Computed values

tetragonal Nb2Rh3Zn (P4/mmm) was studied in r2SCAN+SOC (remark: doubtful: it includes the strain energy of another functional's geometry), where its formation energy per atom equals -0.48 eV/atom.